Computed values

C in Si(001) at −1.5% strain under Sb at Δμ = −0.48 eV by DFT (r2SCAN) -> surface free energy γs 0.840 J/m2, chemical potential at which the surface clears -1.04 eV, average surface stress -0.433 N/m, phase-boundary distance 0.56 eV, energy change on segregation 0.209 eV